First-principles data

rVV10 predicts that Hf substituting for La in La2SiBr2 (P-3m1) (1 in 18) has a theoretical largest energy gap near the Fermi level of 0.222 eV and a theoretical gap between the highest occupied and lowest unoccupied levels of 0.000 eV.

LAK predicts that K2LiAg3V2O8 (P-4, no. 81) has a m_e* of 0.89 m_e.